Task: estimate the HSE06 result for SrMgHgF6 (P-31c).
Answer: computed electronic band gap 5.16 eV

Q: What does r2SCAN+U give for K2CoV2O7 (P-421m)?
A: The 2p orbital population per O atom (occupied states) is 4.9 and the O 2p-band center vs. VBM (occupied states) is -2.96 eV.

Task: estimate the r2SCAN result for CrCo₂Zn (P4/mmm) (remark: metallic, and in good metals electrons carry most of the heat).
Answer: Pugh's ratio B/G 1.81, longitudinal sound velocity vL 5.45 km s⁻¹, transverse wave speed cT 3.07 km s⁻¹, Debye-averaged speed of sound 3.42 km s⁻¹, Debye temperature TD 448 K and theoretical minimum κL 1.2 W/m·K

Task: estimate the r2SCAN+rVV10 result for EuGa₂Br₈ (C2/m).
Answer: Bader partial charge averaged over Eu sites 1.57 e, Bader partial charge averaged over Ga sites 1.40 e and Bader partial charge averaged over Br sites -0.55 e

Task: estimate the r2SCAN result for Eu(OH)I (C2/m).
Answer: b-axis hole effective mass 48 m_0

Task: estimate the r2SCAN+rVV10 result for Ag2MnGeTe4 (I-42m).
Answer: 4p orbital population per Ge atom (occupied states) 2.4, 5s orbital population per Te atom (occupied states) 1.8, Te 5s-band center vs. VBM (occupied states) -11.36 eV, 5p orbital population per Te atom (occupied states) 4.6 and Te 5p-band center vs. VBM (occupied states) -2.78 eV

Q: What does r2SCAN+U give for Sr₂MnZrO₆ (Fm3̄m)?
A: The ⟨μ_spin(Mn)⟩ including induced moments is 3 μB.

Q: What does r2SCAN give for RbTbMo₂O₈ (P3̄m1) (remark: 4f levels left out)?
A: The energy above the convex hull is 25 meV/atom and the ρ_calc is 3.91 g/cc.

Task: estimate the r2SCAN result for TaFeNiRh (Pmmm).
Answer: principal component of the electric field gradient at the nickel site -1.44 ×10²¹ V/m², Ni quadrupolar asymmetry parameter ηQ 0.26, magnitude of the Ni quadrupole coupling constant 5.66 MHz, highest-frequency Ni NQR line 2.86 MHz, principal component of the electric field gradient at the rhodium site -4.34 ×10²¹ V/m² and Rh quadrupolar asymmetry parameter ηQ 0.72

Q: What does r2SCAN with spin–orbit coupling give for BaCdPoO (P6₃mc)?
A: The valence-band spin splitting is 0.00 meV, the conduction band spin-splitting energy is 67 meV and the linear spin-splitting coefficient of the conduction band is 1.7 eV Å.

Q: What does r2SCAN give for Sc₅Hf₂Zr₄ (C2/m)?
A: The mean Bader basin volume V_Bader of Sc is 15.9 Å^3, the mean Bader basin volume V_Bader of Hf is 33.2 Å^3 and the mean Bader basin volume V_Bader of Zr is 27.8 Å^3.

Task: estimate the HSE06 result for NaClO4·H2O (C2/c).
Answer: computed electronic band gap 7.57 eV

Task: estimate the r2SCAN result for ScMgIrCu (F4̄3m).
Answer: colour parameter L* 76, CIELAB red-green coordinate a* 9, color parameter b* 8 and CIE 1976 a,b chroma 12

Q: What does r2SCAN+rVV10 give for C₇H₆NNaO₃S₂ (P2₁2₁2₁)?
A: The magnitude of the N quadrupole coupling constant is 3.24 MHz and the highest-frequency N NQR line is 2.69 MHz.

Task: estimate the r2SCAN+rVV10 result for C₁₀H₂₀Cl₂N₂O₂Si₂ (P2₁/c).
Answer: 2p orbital population per N atom (occupied states) 3.1, N 2p-band center vs. VBM (occupied states) -4.78 eV, 1s orbital population per H atom (occupied states) 0.7, H 1s-band center vs. VBM (occupied states) -5.08 eV, 3p orbital population per Si atom (occupied states) 1.7 and Si 3p-band center vs. VBM (occupied states) -3.85 eV

Q: What does r2SCAN give for Zr₆Co₂Al (Immm)?
A: The Bader partial charge averaged over Zr sites is 0.90 e, the Bader partial charge averaged over Co sites is -1.98 e and the Bader partial charge averaged over Al sites is -1.42 e.

Task: estimate the r2SCAN result for Ta2VB4 (Immm).
Answer: E_form -0.80 eV/atom

Q: What does r2SCAN give for Zr₆RuN (P1̄)?
A: The ε′(633 nm) is 3.1 and the optical dielectric constant (imaginary part, 633 nm) is 24.

Task: estimate the HSE06 result for ScAl₃C₃ (P6₃/mmc).
Answer: computed smallest valence-to-conduction band separation at the same k-point 2.31 eV and computed fundamental gap including spin–orbit effects 0.74 eV

Q: What does r2SCAN give for SrRhGa₄Ge₂ (P4/mmm)?
A: The principal component of the electric field gradient at the gallium site is 7.84 ×10²¹ V/m², the Ga quadrupolar asymmetry parameter ηQ is 0.65, the magnitude of the Ga quadrupole coupling constant is 32.4 MHz, the highest-frequency Ga NQR line is 17.3 MHz, the principal component of the electric field gradient at the germanium site is 4.64 ×10²¹ V/m² and the Ge quadrupolar asymmetry parameter ηQ is 0.00.

Q: What does r2SCAN+rVV10 give for Cs6AgBr5 (C2/m)?
A: The electron effective mass me* along the b direction is 1.4 m_0, the me* (7° from [101]) is 1.4 m_0 and the me* (7° from [101̄]) is 1.8 m_0.

Q: What does r2SCAN+rVV10 shifted to the HSE06 gap give for Cs₂CuBr₂Cl₂ (Cmce)?
A: The static index of refraction (electronic only) is 1.83, the high-frequency dielectric constant is 3.35, the refractive index at a wavelength of 589 nm is 1.95, the Δn (long-wavelength limit) is 0.074, the birefringence value (Δn) at λ = 589 nm is 0.066 and the photon energy hν at the 1 per micron onset of direct absorption is 2.74 eV.

Q: What does r2SCAN give for Ti₂NiIr₂AuAl₂ (P4̄m2)?
A: The 3d orbital population per Ti atom (occupied states) is 2.9, the titanium 3d band centre (filled states only, Fermi level at zero) is -2.66 eV, the 3d orbital population per Ni atom (occupied states) is 8.8, the nickel 3d band centre (filled states only, Fermi level at zero) is -2.51 eV, the 5d orbital population per Ir atom (occupied states) is 8.1 and the iridium 5d band centre (filled states only, Fermi level at zero) is -3.49 eV.

Q: What does r2SCAN+rVV10 shifted to the HSE06 gap give for Ca(O2)2 (P2/m)?
A: The n (E ∥ b, λ = 589 nm) is 1.77, the index of refraction at 589 nm approximately perpendicular to the bc-plane is 1.87 and the principal refractive index at 589 nm (axis inclined 7° to c) is 2.07.